Calculated properties

We ran HSE on V_S in K₂ThSeS₂ (C2/m, no. 12) (remark: further charges may be stable) and found that its (+1/+2) level relative to the valence band maximum is 2.22 eV, its (+1/+2) level's depth below the conduction band minimum is 1.44 eV, its (0/+1) level relative to the valence band maximum is 3.12 eV and its donor ionization energy (0/+1) is 0.55 eV.
When V_Sb in chalcopyrite CdSiSb₂ is calculated with r2SCAN+rVV10 with HSE06 band edges (remark: further charges may be stable), the acceptor ionization energy (-1/0) is 0.01 eV, the (-1/0) level's depth below the conduction band minimum is 0.93 eV, the (-2/-1) level relative to the valence band maximum is 0.82 eV and the (-2/-1) level's depth below the conduction band minimum is 0.12 eV.
When Zr_Mg in MgZrN₂ (R3̄m, no. 166) is calculated with HSE, the (+1/+2) level relative to the valence band maximum is 2.03 eV, the (+1/+2) level's depth below the conduction band minimum is 0.01 eV, the (0/+1) level relative to the valence band maximum is 2.04 eV and the donor ionization energy (0/+1) is 0.00 eV.
When C_As in Ca₅Sn₂As₆ (Pbam, no. 55) (on the 4g position, fractional coordinates 0.13, 0.8, 0) is calculated with HSE, the acceptor ionization energy (-1/0) is 0.01 eV and the (-1/0) level's depth below the conduction band minimum is 0.79 eV.